Calculated properties

2H-aluminum nitride, Al monovacancy next to a Hf dopant on an Al site ($\mathrm{V_{Al}}$–$\mathrm{Hf_{Al}}$), charge -1, spin 1/2, about C1 symmetry, nucleus: Al with 4 N at 1.87 to 1.90 Å, 1.87 Å from the atom with the most spin
functional: r2SCAN on HSE06 geometries
remark: the isotropic part lacks core polarization
isotropic component of the aluminum-27 hyperfine interaction: -29.4 MHz
axial part b of the aluminum-27 hyperfine interaction (A∥ = A$_{iso}$ + 2b): 0.80 MHz

θ-alumina (C2/m), N dopant on an O site next to a Hf dopant on an Al site ($\mathrm{N_{O}}$–$\mathrm{Hf_{Al}}$), charge -1, spin 1/2, on the Al site with 6 O at a mean 1.93 Å and the O site with 4 Al at a mean 1.93 Å, about Cs symmetry, nucleus: Al with 6 O at 1.83 to 2.02 Å, 4.44 Å from the atom with the most spin
functional: DD-PBE0 on HSE06 geometries
remark: the isotropic part lacks core polarization
isotropic component of the aluminum-27 hyperfine interaction: 35.5 MHz
axial part b of the aluminum-27 hyperfine interaction (A∥ = A$_{iso}$ + 2b): 1.67 MHz